Calculated properties

the FeSn (0001) (P6/mmm)/Ca5P3O12F (0001) (P63/m) interface was studied in r2SCAN+rVV10, where its minimum distance across the interface d_min equals 2.42 Å and its dipole potential step across the interface equals 1.43 eV. the junction between AlGaP (Al content 93.75%) and AlGaP (Al content 25%) on GaP(001) was studied in HSE06 + spin-orbit coupling, where its conduction-band offset (second layer minus the first layer) equals 0.431 eV, its valence-band offset (first layer minus the second layer) equals -0.408 eV, its calculated band gap Eg of the first layer equals 2.203 eV and its calculated band gap Eg of the second layer equals 2.226 eV.